Computed values

SrAg$_{2}$Te$_{2}$ [C2/c], (001) face, t$_{film}$ = 10.1 Å by SevenNet-0 (machine-learned potential) => surface energy 0.2 J/m²
CuGaSTe [Cc], (010) face, t$_{film}$ = 8.0 Å by r2SCAN => surface energy 0.4 J/m²
orthorhombic KCNS, (010) face, t$_{film}$ = 6.6 Å by vdW-DF-C09 (remark: doubtful: it includes the strain energy of another functional's geometry) => surface energy 0.4 J/m²
Pb2SnSTe2 [P3m1], (11-20) surface, 8.8 Å film by r2SCAN => surface energy 0.2 J/m²